Calculated properties

Formula & Case & Method & Remark & Result \\
\hline
additional F atom in a-Ta2N & mean over cells & DFT (r2SCAN) & not checked against measurements; a cell of the glass isn't fully settled; a most stable site has a host atom moved to another place, and a lower one may have been missed; a site's energy may be too low, if the glass itself settled; a learned potential made the glass & zero-point correction to the solution energy at the most stable site (from F2 gas) 0.02 eV \\
additional N atom in a-Ta50N32O18 & mean over cells & DFT (r2SCAN) & not checked against measurements; a site's energy may be too low, if the glass itself settled; a most stable site has a host atom moved to another place, and a lower one may have been missed; a cell of the glass isn't fully settled; a learned potential made the glass & zero-point correction to the solution energy at the most stable site (from N2 gas) 0.02 eV \\